DFT (PBEsol) gives the neutral Co vacancy in Sr2CoWO6 (strontium cobalt tungstate) (P2_1/c) (40-atom host supercell) a mean radial displacement of the defect's first coordination shell (positive outward) of 0.111 Å and a largest displacement of a host atom of 0.206 Å.